Formula; Space group; Theory; Result
Sc6Sn2B; Fm-3m; DFT (r2SCAN); "average Bader charge of Sc 1.26 e; average Bader charge of Sn -2.30 e; average Bader charge of B -2.51 e"
Sr2Ca3P4; P2_1/c, monoclinic; DFT (r2SCAN); "P 3p PDOS per atom integrated over occupied states 4.7; mean energy of the filled phosphorus 3p states measured from the valence band edge -1.71 eV"
NaLa(SeO3)2; P2_1/c, monoclinic; DFT (r2SCAN); "effective mass of holes at an angle of 22° to [101] 1.2 mₑ; effective hole mass parallel to b 4.0 mₑ; effective mass of holes at an angle of 17° to [10−1] 33 mₑ"
Sc2CoSn2; I4_1/amd, tetragonal; DFT (r2SCAN); "Re(ε) at 633 nm 6.7; imaginary part of the dielectric function at 633 nm 21"
MnNiZn; Imm2, orthorhombic; DFT (r2SCAN); volume per atom 12.7 Å³/atom
NaFeNbSe3; P2_1/m, monoclinic; DFT (r2SCAN); conduction-band effective mass 0.70 mₑ
SrNdAgS3; C2/m; DFT (r2SCAN); "electron density-of-states effective mass 0.50 mₑ; effective conduction band density of states (300 K) 8.9e+18 per cm³; energy separation to the next conduction band 0.64 eV; hole effective mass mp* 0.69 mₑ; hole DOS mass mdh 1.3 mₑ; valence band effective density of states Nv at 300 K 3.7e+19 per cm³"
C12H6N4O2S2; P2_1/c, monoclinic; r2SCAN+rVV10; "electron density-of-states effective mass 7.6 mₑ; effective conduction band density of states (300 K) 5.3e+20 per cm³; energy separation to the next conduction band 0.00 eV; hole effective mass mp* 2.0 mₑ; hole DOS mass mdh 4.1 mₑ; valence band effective density of states Nv at 300 K 2.1e+20 per cm³"
Zn3In2O6; P2_1/m, monoclinic; DFT (r2SCAN); "electron density-of-states effective mass 0.20 mₑ; effective conduction band density of states (300 K) 2.3e+18 per cm³; energy separation to the next conduction band 1.45 eV; hole effective mass mp* 2.1 mₑ; hole DOS mass mdh 4.0 mₑ; valence band effective density of states Nv at 300 K 2e+20 per cm³"
ZrTaNi6; P-6m2, hexagonal; DFT (r2SCAN); "intraband plasma frequency 3.12 eV; rms Fermi velocity ⟨v_F²⟩^(1/2) 3.39 ×10⁵ m/s; ρ·λ 18.9 ×10⁻¹⁶ Ω m²; lowest free-carrier plasma energy 2.59 eV; highest plasma frequency ωp in any direction 3.98 eV; ρλ product along the best axis 9.96 ×10⁻¹⁶ Ω m²"
HfTi4Ru5; P4/mmm, tetragonal; DFT (r2SCAN); "Re(ε) at 633 nm 23; imaginary part of the dielectric function at 633 nm 36"
MnIr2Pt; P4/mmm, tetragonal; DFT (r2SCAN); "Ir–Pt nearest-neighbor distance 2.72 Å; Mn–Ir nearest-neighbor distance 2.72 Å"
Ag5Al2; C2/c, monoclinic; DFT (r2SCAN); "CIELAB lightness L* 83; color coordinate a* 5; yellowness (b*) 2; C* (CIELAB color) 6"
NiPdGa; Pnma; DFT (r2SCAN); "magnitude of CQ(Pd) 65.8 MHz; highest NQR transition frequency for Pd 18.5 MHz; electric field gradient Vzz at Ga 4.41 ×10²¹ V/m²; asymmetry parameter of the electric field gradient at Ga 0.03; magnitude of CQ(Ga) 18.2 MHz; highest NQR transition frequency for Ga 9.12 MHz"
Sc2FeZn6; C2/m; DFT (r2SCAN); "slope of ln(magnetic moment) vs. ln(volume) 0.85; hydrostatic bulk modulus 93.2 GPa"
InTiIrO6; P4_2nm, tetragonal; DFT (r2SCAN); "effective hole mass parallel to the ab plane 11 mₑ; c-axis hole mass mh,c 1.8 mₑ"